Simulation summary

1. alpha-alumina, nitrogen–nitrogen defect pair (NO–NO), charge -1, spin 1/2, about C1 symmetry, nucleus: Al with 5 O at 1.87 to 1.98 Å and 1 N at 1.99 Å, 4.58 Å from the atom with the most spin: r2SCAN on HSE06 geometries ²⁷Al quadrupolar coupling constant -2.50 MHz, spin density integrated over the atom's Voronoi cell 0.029 electrons
2. aluminum nitride, oxygen–vacancy defect pair (ON–VAl), charge 0, spin 1, about Cs symmetry, nucleus: Al with 4 N at 1.87 to 1.89 Å, 1.87 Å from the atom with the most spin, mean of 2 alike, the higher in isotropic coupling's size of 2 such: DD-PBE0 on HSE06 geometries ²⁷Al quadrupolar coupling constant 2.61 MHz, spin density integrated over the atom's Voronoi cell 0.000 electrons